{"compound": "interstitial H in amorphous Sn-Zn oxide (Sn:Zn = 1:2)", "system": "154-atom sample no. 2", "method": "HSE06 (relaxed in HSE06) + transition-state theory with r2SCAN prefactors", "remark": "a learned potential made the glass; the activation energy is too high, to judge by measurements on In-Ga-Zn oxides", "activation energy of the defect's diffusivity (charge +1, 100 to 400 °C) [eV]": 1.17, "log10 of the diffusivity's Arrhenius prefactor in cm²/s (charge +1, 100 to 400 °C)": -0.2}
{"compound": "H at an interstitial site in amorphous Sn-Zn oxide (Sn:Zn = 1:1 at. ratio)", "system": "155-atom sample no. 2", "method": "r2SCAN + transition-state theory", "remark": "a learned potential made the glass; the activation energy is too high, to judge by measurements on In-Ga-Zn oxides", "activation energy of the defect's diffusivity (charge +1, 100 to 400 °C) [eV]": 1.07, "log10 of the diffusivity's Arrhenius prefactor in cm²/s (charge +1, 100 to 400 °C)": -2.4}
{"compound": "interstitial H in amorphous In-Ga-Zn oxide (In:Ga:Zn = 4:1:1)", "system": "174-atom sample no. 3", "method": "HSE06 (relaxed in HSE06) + transition-state theory with r2SCAN prefactors", "remark": "a learned potential made the glass; the activation energy is too high, to judge by measurements", "activation energy of the defect's diffusivity (charge +1, 100 to 400 °C) [eV]": 1.12, "log10 of the diffusivity's Arrhenius prefactor in cm²/s (charge +1, 100 to 400 °C)": -2.2}
{"compound": "H interstitial in amorphous In-Ga-Mg-O (In:Ga:Mg = 1:1:1)", "system": "mean over samples", "method": "HSE06 + transition-state theory with r2SCAN prefactors", "remark": "a learned potential made the glass; the activation energy is too high, to judge by measurements on In-Ga-Zn oxides", "activation energy of the defect's diffusivity (charge +1, 100 to 400 °C) [eV]": 1.39}